Calculated properties

## ordered Mo$_{0.75}$W$_{0.25}$Pt$_2$ [#71]
r²SCAN results
average nearest-neighbor distance around W (CN = 14): 2.871 Å